Computed values

a-InGaZnO$_4$ obtained at a quenching rate of 270 K ps⁻¹, O atom (neighbours Ga at 1.86 Å (which has 4 O), Zn at 2.05 Å (5 O), Ga at 2.06 Å (3 O), In at 2.36 Å (5 O); 2.63 Å from the defect) at an O vacancy (charge 0; the missing O was bonded to 2 In, 1 Ga and 1 Zn; nearest metals Ga at 1.5 Å, Zn at 2.2 Å, In at 2.3 Å, In at 2.8 Å and Ga at 3.3 Å)
functional: HSE06 ΔSCF on r2SCAN geometries
remark: not checked against measurements; a learned potential made the glass
ΔBE(O 1s) relative to the O mean in the defect-free film: -0.03 eV

α-quartz SiO$_2$, B-on-Si substitution, charge -1, atom: O with 1 B at 1.47 Å and 1 Si at 1.58 Å, 1.5 Å from the defect
functional: r2SCAN ΔSCF
remark: such values missed their lab check
E$_B$(O 1s) − E$_B$(O 1s, perfect crystal): -2.15 eV
initial-state O 1s binding-energy shift with respect to the pristine crystal: -2.03 eV
final-state contribution to the O 1s core-level shift relative to the perfect crystal: -0.12 eV